DFT results

## Ca3GeS4 (Pmm2)
hybrid DFT (HSE06) results
computed least direct gap: 1.63 eV
computed band gap with spin-orbit coupling: 1.60 eV

## Tl2CaCuCl6 (P4/mmm)
hybrid DFT (HSE06) results
computed least direct gap: 1.48 eV

## NpBrCl2 (Cc)
r²SCAN+U results
computed least direct gap: 2.45 eV
computed band gap with spin-orbit coupling: 2.32 eV

## NpSr3O6 (R-3)
DFT (r2SCAN) results
computed least direct gap: 2.27 eV
computed band gap with spin-orbit coupling: 1.91 eV